| Compound | Case | Method | Remark | Log10 of the forward rate constant in s⁻¹ (200 °C) | Log10 of the forward rate constant in s⁻¹ (300 °C) | Log10 of the forward rate constant in s⁻¹ (400 °C) | Log10 of the backward rate constant in s⁻¹ (300 °C, per site at unit coverages) |
|---|---|---|---|---|---|---|---|
| the reaction HI* → H* + I* on Ru(0001) precovered with 3.1 Me-amd per nm² | 1.59 nm² cell, Me-amd: N,N'-dimethylacetamidinate | harmonic transition-state theory on rev-vdW-DF2 | this method missed its lab check on clean surfaces' barriers; the saddle is mainly another motion than the bond's breaking | 10.2 | 10.5 | 10.7 | -8.7 |